Within GGA-PBEsol, Fe2HfB2 (space group I4/mmm) (+1.5% biaxial strain in (001), no Poisson relaxation) is found to have an average nearest-neighbor distance of 2.123 Å, a shortest Hf nearest-neighbour distance of 2.593 Å and a distance from Hf to its farthest first-shell neighbor of 2.804 Å. Within GGA-PBEsol, cubic perovskite ZrBaO3 is found to have an electron band mass of 0.48 m0. Within PET-OMat-S (machine-learned potential), LaPtPd2Ga2 (space group Cmmm) (-3.6% biaxial strain in the (010) plane, other dimensions held) is found to have a total energy per atom referenced to zero strain of 46.26 meV per atom and a mean in-plane stress (negative in compression) of -12.13 GPa. Within r²SCAN+SOC, PbIn3Ru2 (space group Fmmm) is found to have a volume per atom of 21.6 Å³ per atom. Within GGA-PBEsol, VUC2 (space group Pnma) (ε_[001] = +2.25%, uniaxial) is found to have a volume per atom of 11.7 Å³ per atom. alpha-KrF2 (at 1 GPa) was studied in rVV10, where its lowest zone-centre optic mode frequency (negative when imaginary) equals 154.2 cm^-1. C6Br4S4 (space group P21/c) was studied in GW (G0W0@r²SCAN), where its theoretical smallest valence-to-conduction band gap at the same k-point equals 3.051 eV. Within GGA-PBEsol, Zn2Mg2PbSeTe4 (space group Cm) is found to have a formation energy per atom of -0.58 eV/atom. Within r²SCAN, HfTiIr4Zn2 (space group P4/mmm) (P4/mmm order with 100% unlike pairs) is found to have a lattice constant a of 4.359 Å, a c-axis length of 6.210 Å, a ρ of 15.85 g/cm^3 and an average nearest-neighbor distance of 2.661 Å. Within r²SCAN+rVV10, C3H9ClSi (space group P21/m) (+3% biaxial strain in the (100) plane, other dimensions held) is found to have a theoretical smallest valence-to-conduction band gap at the same k-point of 6.224 eV. Within GGA-PBEsol, CuSr (space group R-3m) is found to have a N(E) within ~0.2 eV of EF of 0.560 states/eV per atom and a Fermi-surface average of vF of 4.771 10⁵ m/s. Within LDA, NiPt3Fe4 (space group Pmmm) is found to have a net magnetic moment μ of 1.60 μ_B/atom. Within LDA, ZnPd4Co (space group P4/mmm) (at 3 GPa) is found to have a net magnetic moment μ of 0.44 μ_B/atom. NbScO4 (space group I41/amd) was studied in WC, where its hole effective mass mh* harmonically averaged over directions equals 1.377 m0. Ga2Al6P6BiSb (space group Cm) (at 0.5 GPa) was studied in r²SCAN, where its lattice constant a equals 27.25 Å, its b lattice parameter equals 3.975 Å, its c-axis length equals 6.887 Å, its ρ equals 3.764 g/cm^3, its average nearest-neighbor distance equals 2.404 Å and its shortest P nearest-neighbour distance equals 2.357 Å. Within DD-r²SCANH, C4H6N4O3S2 (space group P-1) is found to have a theoretical band-gap energy of 6.12 eV. Within PET-MAD-S 1.6 (machine-learned potential), Cu2Pb2PBi3 (space group C2) is found to have a bulk modulus of 46 GPa. C2HgN2Se2 (space group P21/c) was studied in r²SCAN+D3(BJ), where its theoretical band-gap energy equals 2.42 eV. GeSc2Te4 (space group I-4m2) was studied in LDA (remark: doubtful: it includes the strain energy of another functional's geometry), where its formation energy per atom equals -0.80 eV/atom. NiPtFe3Cu (space group Pmm2) (at 2.5 GPa) was studied in GGA-PBEsol, where its lattice constant a equals 2.572 Å, its b lattice parameter equals 3.625 Å, its c-axis length equals 7.583 Å, its ρ equals 11.39 g/cm^3, its average nearest-neighbor distance equals 2.451 Å and its average distance from the Cu site to its 12 nearest neighbors equals 2.543 Å. Au3In (space group Pmmn) was studied in HSE, where its N(E) within ~0.2 eV of EF equals 0.225 states/eV per atom. Fe5Ge3 (space group I4/mcm) was studied in SevenNet-l3i5 (machine-learned potential), where its formation energy per atom equals -0.13 eV/atom. Within SevenNet-0 (machine-learned potential), Ni3CoV4Si4 (space group Pmm2) (at 6 GPa) is found to have a volume per atom of 13.3 Å³ per atom. Within optB88-vdW, Mg3Cd2S3Se2 (space group Imm2) ((010) plane strained biaxially by +1.6%) is found to have an electron band mass of 0.19 m0.